Relaxed structures from a DFT study of an O vacancy near the interface of SiO2 on Si0.75Ge0.25(001) strained to Si

They can include metastable forms and reference structures, such as a clean host or a free molecule. Learned potentials proposed many of the starting structures, and made any amorphous part.

A periodic cell (Ge20H6O68Si113, charge +1, net moment 1 μB), relaxed in HSE06:
207
Lattice="10.8886 0 0 0 10.8886 0 0.5327 0.1803 30.2467" pbc="T T T"
O 2.852 8.144 0.182
O 8.352 2.668 0.283
Si 1.695 7.056 0.633
Si 1.303 1.216 0.712
Si 4.414 4.101 0.66
Si 3.963 9.274 0.657
Si 7.265 1.534 0.785
Si 7.491 7.33 0.796
Si 9.171 9.064 0.771
Si 9.475 3.724 0.873
Si 2.844 5.381 1.892
Si 8.356 5.473 1.995
Si 0.124 8.157 1.985
Si 5.614 8.155 1.962
Si 2.837 10.866 1.99
Si 5.693 2.731 2.061
Si 8.309 10.806 2.109
Si 0.081 2.54 2.194
Si 4.237 1.35 3.33
Si 1.536 4.008 3.334
Si 4.244 6.731 3.287
Si 7.026 4.095 3.409
Si 9.736 6.754 3.392
Si 1.501 9.492 3.368
Si 6.886 9.496 3.424
Si 9.643 1.219 3.534
Si 2.911 2.702 4.724
Si 2.908 8.118 4.673
Si 8.334 8.131 4.721
Si 8.342 2.699 4.784
Ge 0.177 5.352 4.769
Ge 5.571 5.39 4.763
Ge 5.537 10.858 4.794
Ge 0.155 10.761 4.856
Ge 1.578 6.769 6.141
Ge 1.559 1.332 6.163
Ge 6.97 1.347 6.182
Si 4.23 4.013 6.169
Si 9.699 3.996 6.181
Ge 6.99 6.776 6.16
Si 4.195 9.441 6.152
Si 9.649 9.41 6.203
Si 2.912 5.381 7.549
Si 8.351 5.359 7.531
Si 0.158 8.088 7.539
Si 5.586 8.132 7.534
Si 2.888 10.807 7.542
Si 8.334 10.819 7.549
Si 0.161 2.665 7.559
Si 5.59 2.691 7.558
Si 4.237 1.305 8.879
Si 9.679 1.304 8.914
Si 1.555 4 8.893
Si 6.996 4.01 8.905
Si 9.702 6.719 8.885
Si 4.25 6.764 8.912
Si 1.525 9.444 8.895
Si 6.967 9.463 8.896
Si 8.346 8.088 10.216
Si 2.931 2.671 10.257
Si 8.335 2.659 10.295
Ge 11.056 5.336 10.279
Ge 5.625 5.375 10.289
Si 2.899 8.127 10.281
Ge 5.577 10.825 10.279
Ge 11.045 10.802 10.29
Si 9.655 9.4 11.626
Ge 1.599 1.302 11.675
Ge 6.938 1.32 11.728
Si 4.269 3.992 11.675
Si 9.693 3.983 11.684
Ge 1.581 6.712 11.689
Ge 7.025 6.768 11.703
Si 4.223 9.475 11.694
Si 11.097 2.663 13.018
Si 5.601 8.145 13.035
Si 11.005 8.057 12.991
Si 8.283 10.707 12.995
Si 8.374 5.342 13.076
Si 2.999 5.35 13.077
Si 2.933 10.833 13.127
Si 5.552 2.696 13.153
Si 9.699 1.195 14.192
Si 1.522 9.36 14.307
Si 1.616 3.993 14.387
Si 9.695 6.735 14.429
Si 4.352 6.766 14.441
Si 6.993 4.04 14.468
Si 6.925 9.432 14.468
Si 4.219 1.346 14.589
Si 10.945 10.637 15.533
Si 8.418 2.559 15.577
Ge 0.302 5.433 15.736
Si 2.897 8.09 15.721
Si 8.268 8.007 15.797
Ge 5.651 10.879 15.944
Si 3.004 2.877 15.964
Ge 5.833 5.554 15.955
O 0.983 0.689 16.504
Si 10.079 3.646 16.752
Si 9.46 9.566 16.944
Si 7.478 1.075 17.11
Si 4.181 4.449 17.15
Si 4.115 9.479 17.126
Si 1.874 6.547 17.155
Si 0.692 2.004 17.381
O 2.216 2.557 17.435
O 8.476 10.747 17.532
Ge 7.1 6.903 17.622
O 3.046 5.533 17.675
H 3.212 10.347 17.936
H 9.607 4.077 18.074
O 10.079 8.858 18.28
O 7.329 1.918 18.529
O 1.227 7.196 18.506
Si 5.524 8.442 18.649
O 10.879 1.458 18.766
Si 10.77 7.736 19.195
O 9.796 6.463 19.473
O 6.02 9.828 19.454
Si 8.289 5.867 19.596
O 8.285 4.201 19.721
Si 7.592 2.767 19.835
O 4.908 7.506 19.851
Si 10.743 1.636 20.33
O 6.184 2.915 20.585
O 11.15 8.495 20.58
O 8.948 1.719 20.698
O 4.549 0.863 20.808
O 0.657 2.927 20.78
Si 5.56 10.486 20.859
O 3.402 3.186 20.953
O 11.258 0.323 21.091
O 7.76 6.325 21.064
Si 4.782 2.399 21.292
Si 4.644 7.751 21.427
O 6.867 0.279 21.536
O 1.685 5.141 21.547
Si 10.771 9.719 21.542
O 9.152 9.951 21.515
Si 1.931 3.536 21.611
O 3.105 7.414 21.732
Si 8.409 0.449 21.811
O 4.931 9.316 21.768
O 5.585 6.822 22.344
Si 7.044 6.156 22.508
Si 2.325 6.255 22.529
O 5.128 2.597 22.86
O 6.927 4.584 22.91
O 0.453 9.43 23.002
O 1.764 2.856 23.057
O 8.704 1.002 23.267
O 3.388 5.407 23.392
O 1.235 6.945 23.479
O 7.824 6.96 23.665
Si 6.097 3.502 23.802
H 2.118 3.243 23.862
Si 0.606 8.279 24.137
O 7.073 2.51 24.616
Si 8.024 1.212 24.741
O 10.048 7.878 24.668
O 5.212 4.318 24.866
Si 3.833 5.146 24.912
Si 8.63 7.25 25.04
O 7.181 10.766 25.126
O 1.498 8.851 25.329
O 2.646 4.211 25.501
O 4.016 6.557 25.639
O 9.246 1.503 25.737
O 8.806 5.838 25.81
O 7.909 8.358 25.974
O 5.402 8.829 25.98
Si 6.844 9.558 26.18
H 2.902 10.723 26.243
O 0.715 2.661 26.394
Si 2.158 9.527 26.648
Si 4.503 7.674 26.704
Si 1.982 3.564 26.831
Si 10.11 2.236 26.893
O 9.34 3.618 27.263
Si 8.97 5.2 27.292
O 3.188 8.423 27.276
O 3.1 2.655 27.55
O 6.887 10.236 27.645
O 5.266 4.18 27.662
O 1.006 9.947 27.701
O 1.569 4.783 27.788
O 5.357 6.862 27.821
O 5.332 1.47 28.015
O 7.565 5.388 28.048
O 10.153 6.025 28.045
O 10.281 1.153 28.084
Si 4.537 2.853 28.263
Si 5.992 5.466 28.359
Si 6.128 0.257 28.752
Si 0.583 5.505 28.84
Si 10.993 10.748 28.781
O 9.923 9.722 29.437
O 1.424 6.68 29.55
H 7.748 7.274 29.608
O 5.11 10.189 29.567
O 7.214 0.944 29.715
O 4.378 3.16 29.841
O 10.961 4.404 29.892
O 0.989 0.337 30.036
H 2.407 2.357 30.018
O 5.771 5.359 29.962

A periodic cell (Ge20H6O68Si113), relaxed in HSE06:
207
Lattice="10.8886 0 0 0 10.8886 0 0.5327 0.1803 30.2467" pbc="T T T"
O 2.818 8.179 0.182
O 8.324 2.698 0.282
Si 4.395 4.118 0.645
Si 1.667 7.081 0.623
Si 1.271 1.266 0.722
Si 9.148 9.098 0.741
Si 3.932 9.307 0.653
Si 7.24 1.562 0.788
Si 7.456 7.365 0.778
Si 9.443 3.761 0.865
Si 2.813 5.403 1.873
Si 8.309 5.504 1.986
Si 0.085 8.179 1.973
Si 5.577 8.181 1.957
Si 2.796 10.895 1.989
Si 5.657 2.751 2.062
Si 8.281 10.828 2.099
Si 0.039 2.58 2.201
Si 4.192 1.377 3.331
Si 1.495 4.046 3.329
Si 4.196 6.754 3.279
Si 6.979 4.125 3.408
Si 9.687 6.785 3.385
Si 1.451 9.519 3.361
Si 6.847 9.527 3.415
Si 9.599 1.246 3.531
Si 2.857 2.73 4.719
Si 2.851 8.139 4.667
Si 8.28 8.157 4.718
Si 8.288 2.719 4.783
Ge 0.122 5.379 4.764
Ge 5.506 5.409 4.761
Ge 5.488 10.879 4.791
Ge 0.1 10.782 4.857
Ge 1.514 6.797 6.14
Ge 6.914 6.809 6.146
Si 4.134 9.466 6.145
Ge 1.501 1.363 6.155
Ge 6.912 1.369 6.185
Si 4.163 4.031 6.179
Si 9.639 4.022 6.177
Si 9.586 9.436 6.209
Si 8.257 5.377 7.506
Si 10.973 8.103 7.545
Si 5.515 8.159 7.536
Si 2.82 10.832 7.532
Si 5.516 2.694 7.566
Si 10.988 2.687 7.558
Si 2.839 5.407 7.553
Si 8.264 10.838 7.562
Si 4.17 1.299 8.898
Si 9.612 1.33 8.915
Si 1.48 4.028 8.901
Si 6.909 4.034 8.898
Si 9.586 6.733 8.863
Si 4.178 6.791 8.915
Si 1.453 9.475 8.881
Si 6.886 9.485 8.918
Si 8.247 8.088 10.232
Si 2.875 2.696 10.252
Si 8.247 2.684 10.284
Ge 10.906 5.336 10.25
Ge 5.543 5.394 10.297
Si 2.821 8.164 10.269
Ge 5.493 10.819 10.338
Ge 10.964 10.812 10.289
Ge 1.531 1.328 11.642
Ge 1.404 6.773 11.583
Si 9.547 9.421 11.623
Ge 6.869 1.368 11.742
Si 4.191 4.022 11.696
Si 9.564 3.998 11.71
Ge 6.937 6.759 11.744
Si 4.149 9.434 11.763
Si 2.749 5.381 12.926
Si 10.967 2.625 12.979
Si 10.896 8.086 12.987
Si 8.175 10.711 13.006
Si 5.5 8.05 13.146
Si 2.864 10.885 13.112
Si 5.539 2.773 13.202
Si 8.28 5.366 13.163
Si 9.654 1.13 14.207
Si 1.431 4.015 14.284
Si 1.403 9.443 14.251
Si 4.035 6.66 14.392
Si 4.196 1.391 14.546
Si 9.618 6.774 14.475
Si 6.833 9.439 14.499
Si 7.03 4.005 14.65
Si 8.491 2.494 15.634
Si 2.76 8.186 15.605
Si 10.951 10.704 15.611
Si 3.024 3.066 15.732
Ge 11.073 5.405 15.765
Si 8.246 8.112 15.845
Ge 5.592 10.922 15.962
Si 4.116 5.094 16.192
O 1.114 0.828 16.357
Si 10.125 3.572 16.903
Ge 6.301 4.865 16.852
Si 1.796 6.633 17.026
Si 4.018 9.49 17.064
Si 9.464 9.651 17.081
Si 7.424 1.107 17.175
O 2.42 2.736 17.262
Si 0.939 2.055 17.4
O 3.101 5.701 17.362
Ge 7.123 7.019 17.68
O 8.44 10.804 17.655
H 3.093 10.332 17.874
H 9.609 3.944 18.233
O 1.239 7.195 18.436
O 10.095 8.892 18.386
O 7.12 2.022 18.505
Si 5.427 8.45 18.59
O 0.523 1.374 18.807
Si 6.725 3.571 18.839
Si 10.822 7.706 19.219
O 6.01 9.824 19.314
O 9.848 6.428 19.433
O 7.897 4.475 19.558
Si 8.27 6.074 19.61
O 4.814 7.545 19.811
O 5.51 3.47 19.908
Si 10.994 1.398 20.363
O 4.806 0.996 20.604
O 0.431 8.315 20.624
O 9.394 1.277 20.658
Si 5.695 10.545 20.737
O 0.617 2.804 20.931
Si 4.742 2.565 21.014
O 0.782 10.967 21.035
O 3.217 3.044 21.058
O 7.893 6.562 21.114
Si 4.622 7.854 21.391
O 7.093 10.976 21.397
O 1.671 5.123 21.601
O 4.902 9.438 21.632
Si 11.027 9.582 21.578
O 9.414 9.754 21.648
Si 8.644 0.287 21.711
Si 1.822 3.498 21.738
O 3.115 7.436 21.78
O 5.63 6.975 22.293
O 5.425 2.757 22.471
Si 2.384 6.222 22.548
Si 7.099 6.345 22.506
O 7.037 4.777 22.902
O 0.735 9.305 23.04
O 8.782 0.857 23.21
O 1.651 2.952 23.242
O 3.51 5.375 23.336
Si 6.234 3.561 23.612
O 1.363 6.828 23.631
O 7.796 7.145 23.719
H 2.045 3.392 23.998
Si 0.719 8.192 24.2
O 7.187 2.531 24.406
Si 8.092 1.21 24.617
O 10.123 7.839 24.66
O 5.263 4.187 24.751
Si 3.952 5.111 24.853
Si 8.67 7.327 25.06
O 7.196 10.837 25.14
O 2.725 4.273 25.515
O 1.526 8.769 25.451
O 4.201 6.516 25.59
O 9.291 1.536 25.651
O 8.76 5.891 25.817
O 8.041 8.467 26.026
O 5.501 8.822 25.952
Si 6.909 9.614 26.175
O 0.761 2.702 26.339
H 2.965 10.678 26.27
Si 4.618 7.653 26.663
Si 2.239 9.481 26.706
Si 10.154 2.247 26.806
Si 2.019 3.598 26.805
O 9.388 3.627 27.207
Si 8.989 5.201 27.262
O 3.304 8.375 27.277
O 3.114 2.667 27.533
O 5.291 4.19 27.647
O 6.891 10.256 27.661
O 1.591 4.782 27.803
O 5.463 6.865 27.807
O 1.123 9.925 27.796
O 10.34 1.141 27.986
O 5.335 1.485 28.007
O 10.176 6.037 28.003
O 7.618 5.329 28.093
Si 4.547 2.869 28.243
Si 6.04 5.455 28.358
Si 6.121 0.275 28.749
Si 0.585 5.518 28.822
Si 11.022 10.767 28.762
O 9.926 9.755 29.412
O 1.41 6.705 29.537
H 7.704 7.304 29.594
O 5.091 10.221 29.571
O 7.195 0.966 29.725
O 4.372 3.179 29.822
O 10.936 4.443 29.892
H 2.391 2.409 30.039
O 5.775 5.364 29.959
O 0.935 0.407 30.054

A periodic cell (Ge20H6O68Si113, charge +1, net moment 1 μB), relaxed in HSE06:
207
Lattice="10.8886 0 0 0 10.8886 0 0.5327 0.1803 30.2467" pbc="T T T"
O 2.856 8.171 0.183
O 8.363 2.688 0.282
Si 4.442 4.108 0.616
Si 1.698 7.075 0.602
Si 3.976 9.295 0.641
Si 1.319 1.25 0.702
Si 7.283 1.54 0.762
Si 9.479 3.76 0.849
Si 7.5 7.357 0.782
Si 9.19 9.089 0.751
Si 2.864 5.399 1.861
Si 5.71 2.751 2.049
Si 8.359 5.503 1.995
Si 0.135 8.18 1.98
Si 5.625 8.181 1.96
Si 2.852 10.897 1.984
Si 8.332 10.829 2.106
Si 0.097 2.584 2.181
Si 4.247 1.383 3.321
Si 1.55 4.048 3.32
Si 4.246 6.757 3.268
Si 7.03 4.123 3.399
Si 9.742 6.787 3.388
Si 1.509 9.525 3.354
Si 6.898 9.529 3.415
Si 9.654 1.262 3.517
Si 2.92 2.739 4.727
Si 2.914 8.149 4.676
Si 8.341 8.169 4.729
Si 8.35 2.737 4.793
Ge 0.189 5.388 4.771
Ge 5.575 5.428 4.761
Ge 5.548 10.895 4.795
Ge 0.162 10.8 4.856
Ge 1.582 6.807 6.146
Si 4.201 9.482 6.147
Ge 1.56 1.374 6.159
Ge 6.973 1.386 6.184
Si 9.707 4.039 6.184
Si 4.236 4.056 6.169
Ge 6.988 6.818 6.157
Si 9.652 9.458 6.206
Si 8.353 5.409 7.539
Si 5.586 8.176 7.549
Si 0.168 2.708 7.579
Si 5.596 2.737 7.574
Si 2.918 5.422 7.57
Si 0.162 8.132 7.553
Si 2.891 10.851 7.551
Si 8.335 10.867 7.573
Si 4.228 1.36 8.884
Si 9.681 1.354 8.934
Si 1.56 4.044 8.913
Si 7.004 4.063 8.914
Si 4.252 6.813 8.928
Si 9.697 6.77 8.895
Si 1.527 9.491 8.901
Si 6.959 9.513 8.913
Si 8.341 8.14 10.243
Si 2.928 2.711 10.3
Si 8.354 2.735 10.328
Ge 5.626 5.418 10.315
Ge 11.053 5.388 10.301
Si 2.895 8.18 10.306
Ge 11.045 10.842 10.316
Ge 5.564 10.889 10.3
Ge 1.582 1.339 11.71
Ge 6.929 1.409 11.719
Si 4.264 4.048 11.709
Si 9.719 4.047 11.743
Ge 1.561 6.774 11.706
Ge 7.031 6.807 11.721
Si 4.202 9.546 11.715
Si 9.646 9.452 11.658
Si 10.987 8.097 13.043
Si 5.592 8.2 13.021
Si 8.273 10.811 12.987
Si 11.112 2.701 13.096
Si 2.96 5.405 13.099
Si 8.4 5.423 13.137
Si 5.575 2.77 13.192
Si 2.895 10.875 13.19
Si 9.654 1.269 14.255
Si 4.308 6.849 14.402
Si 1.46 9.399 14.387
Si 6.927 9.511 14.407
Si 1.646 4.025 14.469
Si 7.026 4.121 14.516
Si 9.718 6.794 14.542
Si 4.222 1.407 14.594
Si 10.921 10.752 15.628
Si 8.418 2.63 15.696
Si 2.854 8.096 15.758
Si 8.318 8.244 15.798
Ge 0.285 5.387 15.859
Ge 5.805 5.705 15.873
Ge 5.624 10.878 15.885
Si 3.12 2.956 16.055
O 1.079 0.914 16.321
Si 10.084 3.622 16.996
Si 7.277 1.188 17.138
Si 3.991 9.609 17.093
Si 9.412 9.793 17.128
Si 1.928 6.483 17.216
Si 4.385 4.504 17.258
Si 0.813 2.018 17.478
O 2.328 2.616 17.502
Ge 6.96 7.219 17.456
H 3.049 10.555 17.748
O 8.359 10.949 17.682
O 3.156 5.535 17.77
O 6.603 2.133 18.298
H 9.586 3.995 18.333
O 10.018 8.938 18.387
O 1.122 7.146 18.464
Si 5.375 8.579 18.607
O 11.178 1.233 18.787
Si 6.04 3.58 18.83
O 7.351 4.557 19.046
O 9.568 6.401 19.157
Si 10.634 7.638 19.154
Si 7.968 6.053 19.332
O 5.999 9.853 19.445
O 4.807 7.537 19.745
O 5.362 3.357 20.272
Si 10.83 1.25 20.363
O 11.034 8.133 20.637
O 9.236 1.142 20.684
O 4.666 0.861 20.82
O 0.489 2.645 20.933
O 7.725 6.351 20.919
Si 5.61 10.451 20.906
O 0.627 10.798 20.974
Si 4.582 2.399 21.312
Si 4.559 7.712 21.345
O 3.046 2.823 21.359
O 1.552 4.983 21.611
Si 10.882 9.435 21.583
O 6.973 10.894 21.624
O 3.048 7.247 21.662
O 4.82 9.275 21.702
Si 8.544 0.211 21.828
Si 1.606 3.362 21.841
O 9.29 9.665 21.795
O 5.556 6.797 22.218
Si 7.031 6.163 22.376
Si 2.324 6.081 22.514
O 5.284 2.563 22.758
O 6.971 4.599 22.798
O 0.729 9.179 22.985
O 8.774 0.881 23.27
O 3.461 5.247 23.305
O 1.253 2.948 23.356
O 1.366 6.73 23.63
O 7.779 6.96 23.57
Si 6.204 3.492 23.704
H 1.757 3.319 24.084
Si 0.68 8.087 24.165
O 7.202 2.538 24.538
O 10.061 7.739 24.54
Si 8.094 1.199 24.689
O 5.3 4.263 24.805
Si 3.921 5.089 24.834
Si 8.611 7.219 24.932
O 7.184 10.816 25.159
O 2.732 4.221 25.526
O 4.114 6.529 25.527
O 1.413 8.675 25.458
O 9.304 1.478 25.724
O 8.736 5.821 25.758
O 7.961 8.371 25.876
O 5.449 8.819 25.944
Si 6.888 9.555 26.139
H 2.896 10.607 26.143
O 0.777 2.681 26.396
Si 4.566 7.631 26.623
Si 2.182 9.432 26.653
Si 2.053 3.566 26.835
Si 10.165 2.233 26.851
O 9.386 3.612 27.223
Si 8.999 5.19 27.223
O 3.257 8.35 27.253
O 3.156 2.631 27.551
O 5.349 4.139 27.642
O 6.929 10.169 27.649
O 5.422 6.819 27.747
O 1.651 4.764 27.832
O 1.116 9.928 27.773
O 10.215 6.024 27.93
O 5.391 1.44 27.995
O 10.355 1.156 28.06
O 7.641 5.37 28.074
Si 4.601 2.825 28.236
Si 6.056 5.443 28.317
Si 6.18 0.224 28.723
Si 0.607 5.523 28.79
Si 11.047 10.757 28.773
O 9.955 9.74 29.427
O 1.417 6.713 29.529
H 7.751 7.291 29.599
O 5.142 10.194 29.565
O 7.254 0.922 29.708
O 4.435 3.138 29.822
O 10.936 4.466 29.87
O 5.792 5.367 29.926
H 2.426 2.384 30.002
O 0.987 0.359 30.071
